First-principles data

Co$_{5}$Zr (F$\bar{4}$3m) by DFT-PBEsol => K$_{0}$ 207 GPa
HfCu (Pm$\bar{3}$m) by DFT (LDA) => K$_{0}$ 154 GPa
Ba2Ag2Pd2Sb3 (I-4m2) by DFT (r2SCAN) => K$_{0}$ 58 GPa
ZnInCaSi$_{2}$ (I$\bar{4}$m2) by hybrid DFT (HSE06) => K$_{0}$ 62 GPa